First-principles data

NaCl (sodium chloride) (space group Fm-3m), (210) face, bulk cleaved between layers separated by 1.25 Å, 16.3 Å slab with Na and Cl in each outermost layer, after relaxation in the 1×1 cell, Cl lying 1.34 Å inward of the outermost atom; r2SCAN; outward displacement from the bulk site -0.04 Å; lateral displacement from the bulk site 0.03 Å; Bader charge -0.88 e; shortest Cl-Na distance 2.653 Å
W5Si3 (pentatungsten trisilicide) (space group I4/mcm), Si_{i} center, lowest-energy non-dumbbell interstitial found, in an open site; r2SCAN + dilute-defect thermodynamics (remark: not checked against measurements); effective (Arrhenius) formation energy at 300 °C (stoichiometric crystal) 5.44 eV; effective (Arrhenius) formation energy at 300 °C (0.2 at.% excess Si) 4.60 eV; effective (Arrhenius) formation energy at 300 °C (0.2 at.% excess W) 5.75 eV
beta-silicon nitride, nearest-neighbor P_{Si}–P_{Si} pair, charge +1, spin 1/2, about C1 symmetry, nucleus: P with 4 N at 1.58 to 1.67 Å, part of the defect, 3.11 Å from the atom with the most spin; PBEsol on HSE06 geometries (remark: this charge is never the stable one); net spin on the atom (in its Voronoi cell) 0.052 electrons
wurtzite Al0.75Sc0.25N doped with 8.33% Ga on the cation sites, (0001) layer under equibiaxial strain of 0%, one Al32Sc12Ga4N48 special quasi-random cell, domain-wall-free polarity inversion through the h-BN-like layered structure; LDA (remark: the same calculation in r2SCAN+rVV10 missed its lab check; real films switch at far lower fields); intrinsic coercive field from the path's steepest slope (forward) 25.4 MV/cm; intrinsic coercive field from the path's steepest slope (backward) 24.8 MV/cm
cubic diamond (carbon), Ca_{C} center; r2SCAN with HSE06 band edges (remark: such peaks were too low in GaN); emission peak if radiative (electron capture at charge 0) 2.49 eV
gas-phase dissociation ScMe⁺ → Sc + CH3⁺; ωB97M-V//ωB97X-D3(BJ) (remark: not checked against measurements); dissociation energy at 0 K 5.88 eV
ZnInGaO4 (space group R3m), Rh on Ga's site; HSE06; distance from the Rh atom to its nearest neighbour, O (charge -1) 2.03 Å; displacement of the Rh atom from the lattice site (charge -1) 0.21 Å
gas-phase dissociative ionization e⁻ + GaH(NMe2) → GaH⁺ + NMe2 + 2 e⁻; ωB97M-V//ωB97X-D3(BJ) (remark: not checked against measurements); thermochemical threshold energy at 0 K 9.99 eV